| Formula | Theory | Shortest O-Ru distance (adsorbate O, surface Ru) [Å] | Shortest C-Ru distance (adsorbate C, surface Ru) [Å] | Shortest H-Ru distance (adsorbate H, surface Ru) [Å] | Shortest Si-Ru distance (adsorbate Si, surface Ru) [Å] | Longest O–C bond in the adsorbed species [Å] | Maximum C-C bond length within the adsorbate [Å] |
|---|---|---|---|---|---|---|---|
| SiH2OC(CF3)(CHC(CF3)(O)) adsorbed on the Ru(0001) surface | rev-vdW-DF2 | 2.03 | 2.16 | 1.70 | 2.37 | 1.40 | 1.53 |